Computed values

When WMoO₅ (Amm2, orthorhombic) is calculated with DFT-r2SCAN (remark: without LO-TO splitting), the highest Γ-point phonon frequency is 759 cm-1.
When InTi₃ (I4/mmm, tetragonal) is calculated with SOGGA, the density of states within about 0.2 eV of the Fermi energy is 0.938 states/eV per atom, the average vF is 2.412 10⁵ m/s, the intraband plasma frequency ωp (isotropic average) is 3.205 eV, the Drude ħω_p (ab-plane component) is 3.708 eV, the Drude plasma energy ħω_p along the c axis is 1.823 eV and the orientationally averaged ρλ figure of merit is 14.67 10⁻¹⁶ Ω m².
When Mg₃Hg₃S₅Te (P3m1, trigonal) is calculated with DFT-PBEsol, the lowest optical phonon frequency at Γ (imaginary shown as negative) is 12.00 cm-1.
When ZnCoSi (P2₁/m, monoclinic) is calculated with DFT-r2SCAN, the bulk resistivity at room temperature is 19.0 uOhm cm.
When GaLaTeSe (Pmc2₁, orthorhombic) is calculated with HISS, the V/N is 26.8 Å^3/atom.
We ran TM on Cd₆TeSe₅ (P31m, trigonal) and found that its formation energy from the elements is -0.48 eV per atom.
We ran rev-vdW-DF2 on AlNbHf₂ (P4/mmm, tetragonal) (using the Hf₂ZrAl cell parameters) and found that its density of states within about 0.2 eV of the Fermi energy is 1.013 states/eV per atom and its average vF is 3.118 10⁵ m/s.
We ran DFT-PBEsol on Al₃Cu₂PtZr₃ (P6̄2m, hexagonal) and found that its density of states within about 0.2 eV of the Fermi energy is 0.505 states/eV per atom, its Hill shear modulus is 77.44 GPa, its modulus of elasticity (Hill average) is 196.8 GPa, its stiffness matrix element C11 is 227.3 GPa, its stiffness matrix element C12 is 83.64 GPa and its stiffness matrix element C13 is 111.6 GPa.
We ran DFT-r2SCAN on Tl₄H₂SeSBr₂ (Pm, monoclinic) and found that its calculated band gap is 2.03 eV.
When BaHfSb2 (R-3m) is calculated with DFT-r2SCAN, the density is 7.182 g/cm^3, the average nearest-neighbor distance ⟨dNN⟩ is 3.086 angstrom, the lattice parameter a is 4.365 angstrom, the lattice parameter c is 23.51 angstrom and the average distance from the Sb site to its 3 nearest neighbors is 2.964 angstrom.
When Zn₂PdTa (P4/mmm, tetragonal) is calculated with DFT-r2SCAN, the density is 11.69 g/cm^3, the average nearest-neighbor distance ⟨dNN⟩ is 2.663 angstrom, the lattice parameter a is 2.904 angstrom, the lattice parameter c is 7.040 angstrom and the average distance from the Ta site to its 12 nearest neighbors is 2.831 angstrom.
When Re₄S₄Te₃Se (R3m, rhombohedral) ((0001) in-plane biaxial strain of +0.5%) is calculated with DFT-r2SCAN, the lowest optical phonon frequency at Γ (imaginary shown as negative) is 93.18 cm-1.